Within HSE06 ΔSCF on r2SCAN+rVV10 geometries, pristine GaSb(110) (remark: the substrate's Sb line converged slowly; its calibration, in a metal, may not carry over) is found to have a core-level Sb 3d5/2 binding energy (interior line, about 5 Å deep, from the vacuum level, calibrated to one measured line) of 532.44 eV.